Computed values

1. rutile TiO2 supercell (16 formula units) with 2 In and 1 Mo substituting for Ti atoms, lowest-energy configuration found, relaxed to zero stress, space group P1, ideal rutile axes with a ≤ b, single domain at 0 K and constant strain: r2SCAN+rVV10 with PBEsol's Born charges and ε∞ (remark: this method missed its lab check; the rutile cell can't hold a distortion that may lower it; undoped rutile TiO2 comes out much too soft) lowest principal static permittivity 52.3, middle principal static permittivity 116, highest principal static permittivity 186